thermal ALD of CoAl on Al/Co-terminated CoAl(110) using CoH(PF3)4, AlI3 and H2 in sequence (doses: 10 Pa for 2 s then 100 Pa for 10 s then 100 Pa for 10 s, with 5 s purges) was studied in a mean-field microkinetic model on optB88-vdW//rev-vdW-DF2 (worse than guessing on published processes) (remark: this model missed its lab check; growth from the precursor alone may be false; no growth of CoAl, with solid CoP favoured; that may be false, as this functional puts deposition too far uphill), where its net growth per cycle of aluminum at a deposition temperature of 400 °C equals 0.089 atoms/nm² and its net growth per cycle of cobalt at a deposition temperature of 400 °C equals 0.089 atoms/nm². Within a mean-field microkinetic model on optB88-vdW//rev-vdW-DF2 (worse than guessing on published processes), thermal ALD of CuAl2 on Al-terminated θ-CuAl2(001) from [Cu(iPr-amd)]2, then Al(CH3)3, then H2 (doses: 10 Pa for 2 s then 100 Pa for 10 s then 100 Pa for 10 s, with 5 s purges, iPr-amd: N,N'-diisopropylacetamidinate) (remark: this model missed its lab check; the precursor already loosens a ligand as it lands; the model has no sink for the precursor's carbon, so any that stays limits growth; saturation is unsure, as dense layers rebuild the surface; no growth of CuAl2, with solid AlN favoured; that may be false, as this functional puts deposition too far uphill; not yet steady) is found to have a net growth per cycle of aluminum at a deposition temperature of 100 °C of 0.00 atoms/nm², a net growth per cycle of copper at a deposition temperature of 100 °C of 0.00 atoms/nm², a net growth per cycle of aluminum at a deposition temperature of 300 °C of 0.056 atoms/nm² and a net growth per cycle of copper at a deposition temperature of 300 °C of 0.041 atoms/nm².